vacuum-separated Hf₀.₅Zr₀.₅O₂ (112) slab containing 8 cation planes and constructed from the tetragonal structure (space group P42/nmc), indexed on a 3.6 × 3.6 × 5.2 Å cell, Hf and Zr in alternate planes, with 1 × (3 O replaced by 2 N) on each face per 37 Å² cell by r2SCAN+rVV10 (remark: not checked against measurements; it may have no barrier to the lower form; only metastable) => mean cation Bader charge in cation layer 1 (counted from the face with the higher vacuum level) 2.44 e, mean cation Bader charge in cation layer 2 (counted from the face with the higher vacuum level) 2.58 e, mean cation Bader charge in cation layer 3 (counted from the face with the higher vacuum level) 2.66 e, mean cation Bader charge in cation layer 4 (counted from the face with the higher vacuum level) 2.67 e, mean cation Bader charge in cation layer 5 (counted from the face with the higher vacuum level) 2.67 e, mean cation Bader charge in cation layer 6 (counted from the face with the higher vacuum level) 2.66 e
vacuum-separated ZrO₂ (110) slab containing 6 cation planes and constructed from the tetragonal structure (space group P42/nmc), orientation referred to a 3.6 Å × 3.6 Å × 5.2 Å cell, in-plane strain ε_xx = ε_yy = -3%, uncovered faces by r2SCAN+rVV10 (remark: not checked against measurements; it may have no barrier to the lower form; only metastable) => mean cation Bader charge in cation layer 1 (counted from the surface, mean of both faces) 2.60 e, mean cation Bader charge in cation layer 2 (counted from the surface, mean of both faces) 2.68 e, mean cation Bader charge in cation layer 3 (counted from the surface, mean of both faces) 2.68 e